DFT results

The initial uptake of bis(acetylacetonato)dioxomolybdenum after the inhibitor acetic acid (100 Pa; a full layer wherever it stays) on bare Mo(110) surface versus an amorphous Si₃N₄ surface with 4.3 NH₂ per nm² and 4.3 NH per nm² (precursor supplied at 10 Pa) was studied in transition-state theory on rev-vdW-DF2//r2SCAN+rVV10 (no better than guessing on published processes) (remark: this method missed its lab check on sticking probabilities; first steps on ideal surfaces, not a film's selectivity; one patch of a glass that a learned potential made; the slab has a lower form; this approach missed its lab check on selectivity; uptake on Si3N4 is rough), where its log10 of the uptake rate on Mo(110) over that on Si3N4 (150 °C) equals 22.3.